First-principles data

Crystal & System & Functional & Hirshfeld atomic charge q(Rh) in the product [e] \\
\hline
oxidative addition reaction Rh(Me-amd)(CO)(g) + SiH2Cl2(g) → RhH(Me-amd)(SiHCl2)(CO)(g) & Me-amd: N,N'-dimethylacetamidinate & ωB97X-D3(BJ) & 0.26 \\
the gas-phase oxidative addition RhCl(PF3) + CH3OH → RhH(CH3O)Cl(PF3) & - & ωB97X-D3(BJ) & 0.39 \\
gas-phase oxidative addition Rh(C2H4)2(acac) + N2H4 → Rh(C2H4)2(acac)(NH2)2 & acac: acetylacetonate & ωB97X-D3(BJ) & 0.51 \\